We ran rev-vdW-DF2 on H* on Al/Ir-terminated IrAl(110) and found that its net adsorbate charge (Bader partitioning of the electron density) is -0.11 e, its ΔΦ upon adsorption (1 adsorbate per 1.02 nm²) is -0.03 eV and its upper end of the adsorbate's harmonic vibrational spectrum is 2040 1/cm.